compound  space group  theory  result
CeAgRbCl$_{6}$  P-31c, no. 163  r2SCAN + spin-orbit coupling  energy separation of the spin-split valence bands 0.00 meV; valence-band spin-splitting coefficient α 0.00 eV Å; conduction-band spin splitting Δ$_{c}$ 0.00 meV; conduction-band spin-splitting coefficient α 0.00 eV Å
MnZrS3  P21/m  r2SCAN meta-GGA  energy above the hull (EAH) 63 meV atom⁻¹; atomisation energy per atom 5.02 eV per atom; density 4.28 g/cm³
cadmium fluorosulfate (CdS$_{2}$O$_{6}$F$_{2}$)  P-3, no. 147  HSE06 hybrid DFT  calculated bandgap 6.56 eV
FeV$_{2}$B$_{2}$  Immm, no. 71  r2SCAN meta-GGA  (ρλ)_max (worst transport axis) 13.1 ×10⁻¹⁶ Ω m²; degree of spin polarization of the current 7 %